Computed values

the gas-phase dissociative electron attachment e⁻ + ScCl2(NHMe) → ScCl(NHMe)⁻ + Cl | r2SCAN-D4//ωB97X-D3(BJ) (remark: not checked against measurements) | thermochemical threshold energy at 0 K: 4.66 eV
the gas-phase dissociative electron attachment e⁻ + SiBr4 → SiBr3 + Br⁻ | r2SCAN-D4//ωB97X-D3(BJ) (remark: not checked against measurements) | thermochemical threshold energy at 0 K: 0.32 eV
the gas-phase dissociative electron attachment e⁻ + SnH2Ph → SnH2 + Ph⁻ | CCSD(T)//ωB97X-D3(BJ) (remark: not checked against measurements) | thermochemical threshold energy at 0 K: 1.07 eV
ionizing collision of an electron with a free AlHFCl molecule producing AlHCl + F⁺ + 2e | PBE0-D3(BJ)//ωB97X-D3(BJ) (remark: not checked against measurements) | thermochemical threshold energy at 0 K: 23.88 eV
the gas-phase dissociative ionization e⁻ + HNO → NH⁺ + O + 2 e⁻ | ωB97M-V//ωB97X-D3(BJ) (remark: not checked against measurements; a ground state's spin is unsure) | thermochemical threshold energy at 0 K: 18.54 eV
ionizing collision of an electron with a free AsOCl molecule producing AsCl + O⁺ + 2e | r2SCAN-D4//ωB97X-D3(BJ) (remark: not checked against measurements) | thermochemical threshold energy at 0 K: 18.90 eV
ionizing collision of an electron with a free BH(OH₂) molecule producing B(OH₂) + H⁺ + 2e | CCSD(T)//ωB97X-D3(BJ) (remark: not checked against measurements; a structure keeps a stray imaginary mode; the neutral has a lower form) | thermochemical threshold energy at 0 K: 17.18 eV
gas-phase ion-pair formation e⁻ + Mo(PhEt)(CO)3 → Mo(CO)3⁻ + PhEt⁺ + e⁻, PhEt: ethylbenzene | r2SCAN-D4//ωB97X-D3(BJ) (remark: not checked against measurements) | thermochemical threshold energy at 0 K: 9.71 eV
gas-phase dissociative ionization e⁻ + BH2(OMe) → BH2 + OCH3⁺ (rearranged) + 2 e⁻ | PBE0-D3(BJ)//ωB97X-D3(BJ) (remark: not checked against measurements) | thermochemical threshold energy at 0 K: 13.16 eV
gas-phase electron–OsOCl₄ collision process yielding the OsCl₄⁺ fragment ion, a neutral O atom and 2 free electrons | B2GP-PLYP-D3(BJ)//ωB97X-D3(BJ) (remark: not checked against measurements) | thermochemical threshold energy at 0 K: 13.88 eV
the gas-phase ion-pair formation e⁻ + Sb(iPr)Cl2 → SbCl2⁻ + iPr⁺ + e⁻ | ωB97M-V//ωB97X-D3(BJ) (remark: not checked against measurements; a ground state's spin is unsure) | thermochemical threshold energy at 0 K: 7.63 eV
the gas-phase dissociative ionization e⁻ + InI → In⁺ + I + 2 e⁻ | ωB97M-V//ωB97X-D3(BJ) (remark: not checked against measurements) | thermochemical threshold energy at 0 K: 8.88 eV
CrO₂(OH)⁺ + OH⁻ channel in the electron-impact ion-pair dissociation of gas-phase CrO₂(OH)₂ | ωB97M-V//ωB97X-D3(BJ) (remark: not checked against measurements) | thermochemical threshold energy at 0 K: 11.92 eV
SeH⁺ + NCO⁻ channel in the electron-impact ion-pair dissociation of gas-phase SeH(NCO) | PBE0-D3(BJ)//ωB97X-D3(BJ) (remark: not checked against measurements) | thermochemical threshold energy at 0 K: 8.89 eV
gas-phase dissociative electron attachment e⁻ + GeMe2(CF3) → GeMe2 + CF3⁻ | PBE0-D3(BJ)//ωB97X-D3(BJ) (remark: not checked against measurements; a structure keeps a stray imaginary mode) | thermochemical threshold energy at 0 K: 0.60 eV
dissociative ionization of gaseous Co(O)H₂ by electron impact to give rearranged CoH₂⁺, neutral O and 2 outgoing electrons | PBE0-D3(BJ)//ωB97X-D3(BJ) (remark: not checked against measurements; the double hybrid and the other functionals disagree; a species has a lower, rearranged form; the neutral has a lower form) | thermochemical threshold energy at 0 K: 10.18 eV
formation of the SiH(OH)⁺/O⁻ ion pair in electron collisions with free Si(O)H(OH) molecules | ωB97M-V//ωB97X-D3(BJ) (remark: not checked against measurements) | thermochemical threshold energy at 0 K: 13.45 eV
formation of the WH₂F⁺/F⁻ ion pair in electron collisions with free WH₂F₂ molecules | ωB97M-V//ωB97X-D3(BJ) (remark: not checked against measurements; a ground state's spin is unsure) | thermochemical threshold energy at 0 K: 11.00 eV
gas-phase dissociative ionization e⁻ + nBuSH → CH3CH2CH2CHSH⁺ + H + 2 e⁻, parent molecule: 1-butanethiol | ωB97M-V//ωB97X-D3(BJ) (remark: not checked against measurements) | thermochemical threshold energy at 0 K: 10.61 eV
dissociative electron ionisation of an isolated CCl molecule into C⁺, neutral Cl and 2 outgoing electrons | PBE0-D3(BJ)//ωB97X-D3(BJ) (remark: not checked against measurements) | thermochemical threshold energy at 0 K: 15.82 eV
the gas-phase dissociative electron attachment e⁻ + IrFCl2 → IrCl2⁻ + F | r2SCAN-D4//ωB97X-D3(BJ) (remark: not checked against measurements) | thermochemical threshold energy at 0 K: 0.58 eV
gas-phase dissociative ionization e⁻ + Zn(NEt2) → Zn⁺ + NEt2 + 2 e⁻ | PBE0-D3(BJ)//ωB97X-D3(BJ) (remark: not checked against measurements) | thermochemical threshold energy at 0 K: 9.72 eV
formation of the CF₂CFO⁺/F⁻ ion pair in electron collisions with free CF₃COF molecules, parent molecule: trifluoroacetyl fluoride | B2GP-PLYP-D3(BJ)//ωB97X-D3(BJ) (remark: not checked against measurements) | thermochemical threshold energy at 0 K: 11.07 eV
gas-phase electron–C₂H₅F collision process yielding the CH₃CHF⁺ fragment ion, a neutral H atom and 2 free electrons, parent molecule: fluoroethane | B2GP-PLYP-D3(BJ)//ωB97X-D3(BJ) (remark: this method's mean absolute error is over its lab check's limit) | thermochemical threshold energy at 0 K: 11.97 eV